| Formula | Symmetry | System | Theory | Remark | A_iso(¹⁷⁷Hf) [MHz] | Axial part (A∥ − A_iso)/2 of the ¹⁷⁷Hf hyperfine tensor [MHz] |
|---|---|---|---|---|---|---|
| m-hafnium oxide | - | C–Zr defect pair (CO–ZrHf), charge -1, spin 1/2, on the O site with 4 Hf at a mean 2.20 Å, about C1 symmetry, nucleus: Hf with 6 O at 2.08 to 2.24 Å and 1 C at 2.21 Å, 2.21 Å from the atom with the most spin | HSE | this charge is never the stable one; the isotropic part lacks core polarization | -20.2 | -0.71 |
| HZO (HfZrO4) | Pc, no. 7 | C–C defect pair (CO–CO), polar orthorhombic phase, Hf and Zr in alternate (001) planes, charge +1, spin 1/2, on the O site with 2 Hf and 2 Zr at a mean 2.19 Å and the O site with 2 Hf and 2 Zr at a mean 2.19 Å, about C1 symmetry, nucleus: Hf with 6 O at 2.03 to 2.26 Å and 1 C at 2.43 Å, 2.43 Å from the atom with the most spin | HSE | hardly checked against measurements for such a metal; this charge is never the stable one; the isotropic part lacks core polarization | -12.5 | -0.54 |
| hafnon (hafnium silicate) | - | Al–Al defect pair (AlSi–AlSi), charge -1, spin 1/2, about Cs symmetry, nucleus: Hf with 8 O at 2.07 to 2.32 Å, 2.19 Å from the atom with the most spin | r2SCAN on HSE06 geometries | this charge is never the stable one; the isotropic part lacks core polarization | -14.2 | -0.60 |